LiGaSi2O6 [P21/c] / HSE06 / calculated band gap 6.57 eV
double perovskite NbLuBa₂O₆ / r2SCAN / calculated band gap 3.47 eV
AlMg₁₃Te₇Se₇ [R3] / HSEsol / calculated band gap 1.16 eV
CdAg₂SiO₄ [Pc] / HSE06 / calculated band gap 1.78 eV
antiperovskite CdNi₃N / r2SCAN / calculated band gap 0.00 eV
Al₂BiAcO₆ [Imm2] / HSE06 / calculated band gap 4.74 eV
GaZn₂AgS₄ [I4̄2m] / HSE06 / calculated band gap 2.72 eV
GaCuRbSb₂O₈ [P4₂/m] / HSE06 / calculated band gap 2.90 eV